formula, system, method, remark, minimum bond length from adsorbed-species fluorine to surface molybdenum [angstrom], internal F-H bond length of the adsorbate [angstrom]
HF on the (110) surface of molybdenum precovered with 10.7 oxygen atoms per nm², simulation cell of 1.12 nm² in the surface plane, rev-vdW-DF2, the layer has a lower arrangement that the search missed, 2.43, 0.98